Calculated properties

We ran optB86b-vdW on Hf2V2N3 (space group I4/mmm, #139) and found that its computed VBM–CBM gap is 0.00 eV. We ran SCAN on NbAu2 (space group P6/mmm, #191) and found that its density of states N(E) averaged over approximately E_F ± 0.2 eV is 0.290 states/eV per atom and its mean Fermi speed is 6.663 10⁵ m/s. We ran HSE03 on CaMgPH (space group R-3m, #166) ((11-20) biaxial strain, ε_∥ = +2%, ε_⊥ = 0) and found that its frequency of the lowest Γ-point optical mode (negative values denote imaginary frequencies) is 112.0 cm⁻¹. When BeHgS2 (space group P-4m2) (-2.25% uniaxial strain along [001]) is calculated with vdW-DF3-opt2, the strain energy per atom is 2.021 meV/atom and the applied uniaxial stress (σ > 0 for tension) is -1.409 GPa. We ran DFT (r2SCAN) on Ta2P3 (space group P-6m2) (remark: without LO-TO splitting) and found that its highest optical phonon frequency at Γ is 532 cm⁻¹. We ran DFT (LDA) on MgLaNO (space group P4/mmm, #123) and found that its c44 is 84.49 GPa, its ν_VRH is 0.267, its longitudinal acoustic velocity (polycrystalline average) is 6.538 km/s, its v_t (polycrystal) is 3.688 km/s and its Debye temperature Θ_D from the average sound velocity is 497.8 K. When ordered K0.5Rb0.5TlO (space group Cm, #8) ((010)-plane biaxial strain: -0.8%) is calculated with DFT (r2SCAN), the static relative permittivity is 9.5. When ordered In0.4Al0.6P0.2As0.8 (space group I-4m2, #119) is calculated with PET-MAD-S 1.6 (machine-learned potential), the ΔE_f is -0.52 eV/atom. We ran r2SCAN+rVV10 on La3Fe6Si2Ge (space group C2/m, #12) and found that its ΔE_f is -0.21 eV/atom. We ran DFT (r2SCAN) on MgCaZn3Se5 (space group Imm2) and found that its m_e* is 0.18 m₀. We ran CHGNet 0.3.0 (machine-learned potential) on alpha-NaFeO2-type SrHfN2 (space group R-3m) (+1% biaxial strain in the (0001) plane) and found that its strain energy per atom is 2.556 meV/atom and its avg. in-plane stress (+ = tension) is 2.875 GPa. When LaScTa2O8 (space group C2, #5) is calculated with hybrid DFT (HSE06), the V/N is 12.4 Å³ per atom.